First-principles data

Calculations on a C vacancy near the interface of nitrided SiO2 on the polar faces of 4H-SiC (1.3 Å into the 4H-SiC from interface 1, the Si face, (0001), of 4H-SiC against nitrided SiO2, at a site bonded to 4 Si) with r²SCAN (remark: one site in one model; one charge is only metastable; the same calculation in HSE06 missed its lab check) yield a (-1/-2) charge transition level above the VBM of 4H-SiC of 2.69 eV.